We ran rVV10 on trigonal Hf₆Ga₂N (hafnium gallium nitride) (P3̄m1) and found that its density of states within about 0.4 eV of the Fermi level is 0.823 states/eV per atom and its highest zone-centre vibration of the computed cell is 476.5 cm⁻¹.

When the (101) tetragonal intermetallic Ti₃InAl₂ surface (P4/mmm) (8.4 Å thick film) is calculated with vdW-DF3-opt1 (remark: doubtful: it includes the strain energy of another functional's geometry), the surface energy is 1.90 J/m2.

When CaIrInGa2Al (Pmma) is calculated with HSE06 hybrid DFT, the density of states within about 0.4 eV of the Fermi level is 0.223 states/eV per atom.

When N incorporated on the C sublattice (site 3 of 5) in monoclinic Si₆C₅Ge (Pm) (1 out of 10) is calculated with DFT (PBEsol), the substitution energy is -0.34 eV.

We ran mTASK on CeSiO4 (I41/amd) and found that its calculated band gap is 2.19 eV.

We ran r2SCAN meta-GGA on monoclinic Cu₃Pd₃In₂SnSb (Pm) and found that its mean distance from Cu to its 11 nearest neighbours is 2.798 Å and its mean distance from Pd to its 11 nearest neighbours is 2.820 Å.

When trigonal In₅AlN₃As₃ (P31m) is calculated with BEEF-vdW, the volume is 21.4 Å³/atom.

We ran MACE-MPA-0 (machine-learned potential) on rhombohedral Cd₂In₂O₅ (cadmium indium oxide) (R3m) and found that its bulk modulus is 117 GPa.

We ran HSE06 hybrid DFT on Ag incorporated on the In sublattice in tetragonal intermetallic InSn₃ (I4/mmm) (1 out of 9) and found that its density of states within about 0.4 eV of the Fermi level is 0.463 states/eV per atom.

We ran mBEEF on trigonal KLiHgF₆ (potassium lithium mercury fluoride) (P312) and found that its calculated band gap is 0.00 eV.

When In incorporated on the Zn sublattice in tetragonal intermetallic Ta₂MoZn (P4/mmm) (1 out of 8) is calculated with HSE06 hybrid DFT, the density of states within about 0.4 eV of the Fermi level is 0.309 states/eV per atom.

We ran r2SCAN meta-GGA on monoclinic CuCd₂GaS₄ (copper cadmium gallium sulfide) (Cm) and found that its shortest distance between two atoms is 2.284 Å.

We ran r2SCAN meta-GGA on a free-standing 2D crystal of Bi₂In₃SbTe₉ (remark: doubtful) and found that its ionization energy is 5.45 eV.

We ran optB86b-vdW on a free-standing 2D crystal of monoclinic MnCoO₄ (manganese cobalt oxide) (C2/m) (3 layers thick) (remark: doubtful) and found that its net moment is 0.33 μB/atom.

When a neutral vacant Ga site (site 2 of 2) in orthorhombic Sc₃InGa₂N₆ (scandium indium gallium nitride) (Amm2) (24-atom supercell, elemental reference states) is calculated with DFT-LDA (remark: doubtful: it includes the strain energy of another functional's geometry), the defect formation energy is 4.84 eV.

We ran r²SCAN+D3(BJ)-ATM on a neutral In vacancy (site 4 of 5) in In5GaAs6 (P3m1) (36-atom cell, from the pure elements) (remark: doubtful) and found that its defect formation energy is 3.69 eV.